Computed values

B3LYP run on orthorhombic Al₃CuLi₂Pt₂Ti₃ [Imm2, orthorhombic] finished: atomic volume = 15.2 A^3/atom